DFT results

Formula	Symmetry	Case	Functional	Remark	Computed band gap [eV]	experimental value
wurtzite InN	P63mc	-	HSE06	-	0.7	band gap = 0.7 eV (approximate)
LiAl₃	Cmmm	-	LDA	-	0.0	-
YSc₂InN₄	I4/mmm	+2% [110] uniaxial strain	evGW0@r2SCAN	-	1.7	-
Sn₅Se₇	C2/m	-	HSE06	doubtful	0.2	-